Computed values

hydrogen in copper with 50 ppm added titanium under an applied −1.5 GPa at 141 °C | PBE (remark: positive pressure is hydrostatic tension) | migration barrier 0.369 eV | binding energy at the trapping site 0.175 eV